When the Ne–Sc pair (neutral atoms, isolated) (pair energy minus the sum of the isolated-atom energies, lowest state found) is calculated with scalar-relativistic r²SCAN (remark: not checked against measurements), the interaction energy at a separation of 2.6 Å is 0.164 eV, the interaction energy at a separation of 2.8 Å is 0.109 eV, the interaction energy at a separation of 3 Å is 0.070 eV and the interaction energy at a separation of 3.25 Å is 0.038 eV.
When the reaction Al(EtCp)(CH3)* → Al(CH3)* + (EtCp)* on Al/Ir-terminated IrAl(110) is calculated with r²SCAN+rVV10//rev-vdW-DF2 (remark: this method puts whole depositions too far uphill), the reaction energy E_rxn, non-interacting separate adsorbates is 0.15 eV.
When Ti_{Si} in diamond cubic Si (space group Fd3̄m) (charge -1, spin 1/2, about D2d symmetry, nucleus: Si with 3 Si at 2.33 to 2.34 Å and 1 Ti at 2.50 Å, 2.5 Å from the atom with the most spin, mean of 4 alike) is calculated with PBEsol on HSE06 geometries (remark: sensitive to the k-mesh), the spin density integrated over the atom's Voronoi cell is 0.015 electrons.
We ran r²SCAN-D4//ωB97X-D3(BJ) on the gas-phase DI channel e⁻ + CH₂FCHF₂ → 2e⁻ + CH₂FCHF⁺ + F (parent molecule: 1,1,2-trifluoroethane) and found that its reaction threshold energy from thermochemistry at 0 K is 13.44 eV.